{"formula": "Si(110):H (1 H per top Si) + 1.6 HCl/nm²", "case": "recoil ejection of H from the surface, individual trajectory of hydrogen recoiling perpendicularly outward from 1.12 Å below the slab's highest atom, initial kinetic energy 4.086 eV, 1 H–Si bond to the surface, 0 K, 1.25 nm² cell", "xc": "r2SCAN molecular dynamics", "perpendicular kinetic energy E_⊥ of H at 1.95 fs [eV]": 3.77, "perpendicular kinetic energy E_⊥ of H at 4.07 fs [eV]": 2.70, "perpendicular kinetic energy E_⊥ of H at 6.24 fs [eV]": 1.48, "perpendicular kinetic energy E_⊥ of H at 10.89 fs [eV]": 0.42, "perpendicular kinetic energy E_⊥ of H at 17.52 fs [eV]": 0.18, "perpendicular kinetic energy E_⊥ of H at 27.1 fs [eV]": 0.13}